Computed values

I-42d CuAlTe2(110) on P-4m2 AlInAs2(100) [zincblende (110)], fit 3 was studied in HSE (remark: this method missed its lab check), where its valence band offset of CuAlTe2 with respect to AlInAs2 equals 0.18 eV and its conduction band offset of CuAlTe2 with respect to AlInAs2 equals 0.88 eV.

Within r2SCAN+rVV10 with HSE06 band edges, a HfS2(0001) (P-3m1)/TbAsO4(100) (I41/amd) stack (remark: 4f levels left out) is found to have a valence band offset of HfS2 with respect to TbAsO4 of 2.04 eV and a conduction band offset of HfS2 with respect to TbAsO4 of -2.11 eV.

a RbDyS2(10-11) (R-3m)/SnO2(100) (P42/mnm) stack was studied in r2SCAN+rVV10 with HSE06 band edges (remark: 4f levels left out), where its valence band offset of RbDyS2 with respect to SnO2 equals 2.38 eV and its conduction band offset of RbDyS2 with respect to SnO2 equals 2.67 eV.

Fm-3m Na2S(111) on P63mc CdS(10-10) was studied in r2SCAN+rVV10 with HSE06 band edges, where its valence band offset of Na2S with respect to CdS equals -0.57 eV and its conduction band offset of Na2S with respect to CdS equals 0.82 eV.

a Ga2O3(100) (C2/m)/PbS(100) (Fm-3m) stack was studied in r2SCAN+rVV10 with HSE06 band edges, where its valence band offset of Ga2O3 with respect to PbS equals -3.01 eV.

I-42d CdGeAs2(110) on I-42d AgGaSe2(110) was studied in r2SCAN+rVV10 with dielectric-dependent hybrid r2SCAN band edges (remark: not checked against measurements), where its valence band offset of CdGeAs2 with respect to AgGaSe2 equals 0.72 eV and its conduction band offset of CdGeAs2 with respect to AgGaSe2 equals -0.43 eV.

a ZnSnP2(110) (I-42d)/Ga2AsP(112) (P-4m2) [zincblende (110)] stack, coincidence cell 3 was studied in r2SCAN+rVV10 (remark: not checked against measurements), where its valence band offset of ZnSnP2 with respect to Ga2AsP equals -0.09 eV and its conduction band offset of ZnSnP2 with respect to Ga2AsP equals -0.20 eV.

a BAs(110) (F-43m)/Sr3P4(100) (Fdd2) stack was studied in r2SCAN+rVV10 with HSE06 band edges, where its valence band offset of BAs with respect to Sr3P4 equals 0.14 eV and its conduction band offset of BAs with respect to Sr3P4 equals 0.39 eV.

a SiO2(001) (P41212)/TaON(100) (P21/c) stack was studied in r2SCAN+rVV10 with HSE06 band edges, where its valence band offset of SiO2 with respect to TaON equals -1.62 eV and its conduction band offset of SiO2 with respect to TaON equals 2.86 eV.

a Na2HgO2(001) (I4/mmm)/NaTmS2(0001) (R-3m) stack was studied in r2SCAN+rVV10 with HSE06 band edges (remark: 4f levels left out), where its valence band offset of Na2HgO2 with respect to NaTmS2 equals -0.45 eV and its conduction band offset of Na2HgO2 with respect to NaTmS2 equals -0.83 eV.

Within r2SCAN+rVV10 with HSE06 band edges, Ia-3 Lu2O3(100) on P63mc CdSe(11-20) is found to have a valence band offset of Lu2O3 with respect to CdSe of -1.10 eV and a conduction band offset of Lu2O3 with respect to CdSe of 3.16 eV.

a RbO(011) (Immm)/CuSbS2(001) (Pnma) stack was studied in r2SCAN+rVV10 with HSE06 band edges, where its valence band offset of RbO with respect to CuSbS2 equals -0.20 eV and its conduction band offset of RbO with respect to CuSbS2 equals 1.66 eV.

Within r2SCAN+rVV10 with HSE06 band edges, an InGaAs2(100) (P-4m2) [zincblende (110)]/Sc4C3(110) (I-43d) stack is found to have a valence band offset of InGaAs2 with respect to Sc4C3 of -0.84 eV and a conduction band offset of InGaAs2 with respect to Sc4C3 of -1.26 eV.

R-3m GaGeTe(0001) on P21/m HfS3(001) was studied in r2SCAN+rVV10 with HSE06 band edges, where its valence band offset of GaGeTe with respect to HfS3 equals 1.82 eV and its conduction band offset of GaGeTe with respect to HfS3 equals 0.69 eV.

a CuGaSe2(110) (I-42d)/CaMg2Sb2(0001) (P-3m1) stack was studied in r2SCAN+rVV10 with HSE06 band edges, where its valence band offset of CuGaSe2 with respect to CaMg2Sb2 equals -0.44 eV and its conduction band offset of CuGaSe2 with respect to CaMg2Sb2 equals -0.25 eV.

P3121 Te(10-10) on P42/mmc PtS(100) was studied in r2SCAN+rVV10 with HSE06 band edges, where its valence band offset of Te with respect to PtS equals 0.36 eV and its conduction band offset of Te with respect to PtS equals -0.80 eV.

Within r2SCAN+rVV10 with HSE06 band edges, R-3m RbDyS2(10-14) on I-42m Cu2HgSiTe4(110) (remark: 4f levels left out) is found to have a valence band offset of RbDyS2 with respect to Cu2HgSiTe4 of -1.10 eV and a conduction band offset of RbDyS2 with respect to Cu2HgSiTe4 of 1.35 eV.

Within r2SCAN+rVV10 with HSE06 band edges, a BaAu2O4(112) (I41/a)/ZnS(110) (F-43m) stack is found to have a valence band offset of BaAu2O4 with respect to ZnS of -0.34 eV and a conduction band offset of BaAu2O4 with respect to ZnS of -0.74 eV.

a CdSe(10-10) (P63mc)/Sr3P4(010) (Fdd2) stack was studied in r2SCAN+rVV10 with HSE06 band edges, where its valence band offset of CdSe with respect to Sr3P4 equals -1.21 eV and its conduction band offset of CdSe with respect to Sr3P4 equals -1.25 eV.

Fd-3m Si(110) on Cc Cu2SiSe3(010) was studied in r2SCAN+rVV10 with HSE06 band edges, where its valence band offset of Si with respect to Cu2SiSe3 equals 0.02 eV and its conduction band offset of Si with respect to Cu2SiSe3 equals -0.28 eV.

Within r2SCAN+rVV10 with HSE06 band edges, a SrSb2O6(10-12) (P-31m)/Se(10-10) (P3121) stack is found to have a valence band offset of SrSb2O6 with respect to Se of -2.54 eV and a conduction band offset of SrSb2O6 with respect to Se of 0.74 eV.

a MoS2(0001) (P63/mmc)/Bi2Al4O9(010) (Pbam) stack was studied in r2SCAN+rVV10 with HSE06 band edges, where its valence band offset of MoS2 with respect to Bi2Al4O9 equals 0.76 eV and its conduction band offset of MoS2 with respect to Bi2Al4O9 equals -1.65 eV.

a Te(10-10) (P3121)/MoSe2(0001) (P63/mmc) stack was studied in r2SCAN+rVV10 with HSE06 band edges, where its valence band offset of Te with respect to MoSe2 equals 0.68 eV and its conduction band offset of Te with respect to MoSe2 equals -0.31 eV.

Within r2SCAN+rVV10 with HSE06 band edges, a HfO2(001) (P42/nmc)/BaTe3(001) (P-421m) stack is found to have a valence band offset of HfO2 with respect to BaTe3 of -2.34 eV and a conduction band offset of HfO2 with respect to BaTe3 of 2.59 eV.